Simulation summary

Calculations on MnFeAs (P-62m) with r²SCAN, from the Fermi surface yield an average plasma frequency of 2.14 eV.
With r2SCAN meta-GGA, we obtain for ScRuTe (F-43m) a formation energy from the elements of -0.70 eV per atom.
Calculations on magnesium indium telluride (MgIn2Te4) (I-42m) with rev-vdW-DF2 yield a volume per atom of 35.4 Å³ per atom.
With r2SCAN meta-GGA, we obtain for Na4Cr2O8·3H2O (Fdd2) a magnetic moment of 0.00 Bohr magnetons per atom.
With r²SCAN+rVV10, we obtain for MoO2(OH) (P1) a formation energy from the elements of -1.73 eV per atom.
With r2SCAN meta-GGA, we obtain for lithium chromate (Li2CrO4) (R-3) a magnetic moment of 0.00 Bohr magnetons per atom.
With r²SCAN+rVV10, we obtain for cesium zirconium phosphate (CsZr2(PO4)3) (R-3c) a pressure derivative of the average refractive index (dn/dP) of 1.07 10⁻³ per GPa, a maximum stress-optic coefficient of 5.9 per TPa, a maximum acousto-optical figure of merit n⁶p²/(ρv³) for longitudinal sound waves of 0.42 10⁻¹⁵ s³/kg and a highest value of the Brillouin figure n⁷p²/(ρv) of 21.1 10⁻⁹ m² s/kg.
Calculations on MgZrGe (Pnma) (compare: mixture) with RPBE against the same mixture yield a ΔE_RPBE vs. competing-phase mixture of 71 meV atom⁻¹.